Compound, Symmetry, System, Functional, Remark, Result
MgZn3STe3, "Pm, monoclinic", -, SOGGA, -, hole conductivity effective mass (directional harmonic mean) 0.236 m_e; Hill shear modulus 20.58 GPa; Hill Young's modulus E_H 54.39 GPa; Hill-averaged Poisson ratio 0.321; polycrystalline P-wave velocity 3.956 km/s; polycrystalline transverse sound velocity 2.030 km/s
CdGaNO, "Pca21, orthorhombic", -, r2SCAN meta-GGA, -, hole conductivity effective mass (directional harmonic mean) 0.408 m_e
RbKPb2Sb2, "Cm, monoclinic", -, DFT (PBEsol), doubtful: the gap is so narrow that the bands may be inverted, hole conductivity effective mass (directional harmonic mean) 0.296 m_e
SiSTe, "P21/c, monoclinic", -, r2SCAN+D3(BJ), -, hole conductivity effective mass (directional harmonic mean) 1.427 m_e; median ħω of optical transitions 5.617 eV
RbAu2PSe4, "I222, orthorhombic", -, DFT (PBEsol), -, hole conductivity effective mass (directional harmonic mean) 0.459 m_e
Ba3SrHf2Se8, "Pm, monoclinic", -, DFT (PBEsol), -, hole conductivity effective mass (directional harmonic mean) 1.110 m_e
MgCd3Zn2Te3Se3, "Cm, monoclinic", -, DFT (PBEsol), -, hole conductivity effective mass (directional harmonic mean) 0.228 m_e; formation energy referenced to the Cm phases of MgCd3Zn2Se6 and MgCd3Zn2Te6 14.07 meV atom⁻¹
InCrS3, Cmc21, -, HSE06 hybrid DFT, -, hole conductivity effective mass (directional harmonic mean) 0.582 m_e; maximum site-projected spin moment 3.014 μB
WMoS2Se2, "Pmc21, orthorhombic", "2D form, layer count 1", r2SCAN+rVV10, -, hole conductivity effective mass (directional harmonic mean) 0.493 m_e
Cs2ThI6, P-3m1, -, SOGGA, doubtful, hole conductivity effective mass (directional harmonic mean) 1.184 m_e
SnSi5N8, "Pm, monoclinic", -, r2SCAN meta-GGA, -, hole conductivity effective mass (directional harmonic mean) 1.220 m_e; formation energy referenced to the P63/m phases of Si3N4 and Sn3N4 100.0 meV atom⁻¹
K2Al2Se3S, "P1, triclinic", -, r2SCAN meta-GGA, -, hole conductivity effective mass (directional harmonic mean) 1.458 m_e; median ħω of optical transitions 7.060 eV; formation energy referenced to the C2/c phases of KAlS2 and KAlSe2 1.465 meV atom⁻¹